## Zn$_2$AgBa (space group R$\bar{3}$m)
DFT-HSE06 results
computed electronic band gap: 0.00 eV

## Y2Br4ICl (space group Cm)
HSE06+D3 results
computed electronic band gap: 4.62 eV

## Cs2K2ZnBiP (space group R3m)
rSCAN results
computed electronic band gap: 0.83 eV

## NbLuS₄ (space group #15)
DFT-r2SCAN results
computed electronic band gap: 0.47 eV